compound	symmetry	case	method	remark	principal ¹¹⁵In hyperfine coupling constant of smallest magnitude [MHz]	A(¹¹⁵In) principal value (second largest in magnitude) [MHz]	principal ¹¹⁵In hyperfine coupling constant of largest magnitude [MHz]
IGZO (InGaZnO<sub>4</sub>)	P2/m	indium-site vacancy, Ga and Zn ordered in rows, charge -2, spin 1/2, on the In site with 6 O at a mean 2.19 Å, about Cs symmetry, nucleus: In with 6 O at 2.13 to 2.23 Å, 5.07 Å from the atom with the most spin, mean of 2 alike	hybrid DFT (HSE06)	the isotropic part lacks core polarization	-5.81	-6.44	-6.62
bixbyite indium oxide	-	complex of a zinc substitutional on indium and hydrogen at an interstitial site, charge +1, spin 1/2, on the In site with 6 O at a mean 2.19 Å, about C1 symmetry, nucleus: In with 6 O at 2.13 to 2.29 Å, 4.79 Å from the atom with the most spin	hybrid DFT (HSE06)	the isotropic part lacks core polarization	-42.6	-46.9	-47.1